Simulation summary

- Fe2NiIrPt (P4mm): r²SCAN crystal density 14.12 g/cm³, signed distance to the hull of all other phases (positive above) 92 meV per atom, energy of cohesion 5.51 eV/atom, density of states at the Fermi level 0.60 per eV per atom
- Hf3CuAu2In3 (I-4m2): r²SCAN crystal density 11.57 g/cm³, signed distance to the hull of all other phases (positive above) 22 meV per atom, energy of cohesion 4.52 eV/atom